Computed values

crystal & space group & case & method & remark & result \\
\hline
V5P3N & P63/mcm & neutral V vacancy (8-fold site), 36-atom cell, from the pure elements & r2SCAN+rVV10 & - & formation energy 0.65 eV \\
Ca2Pd3Bi & R-3m, no. 166 & neutral H in an interstitial position, 24-atom cell, from the pure elements & r2SCAN & - & formation energy -0.17 eV \\
Ag5Cu & P-3m1, no. 164 & (11-20) slab, 8.5 Å film & LDA (VWN) & doubtful & density of states within about 0.2 eV of the Fermi level 0.217 states/eV per atom \\
HgB2SnO6 & R-3, no. 148 & neutral vacancy on the O sublattice, 40-atom cell, from the pure elements & HSE06 & doubtful: it includes the strain energy of another functional's geometry & formation energy 5.01 eV \\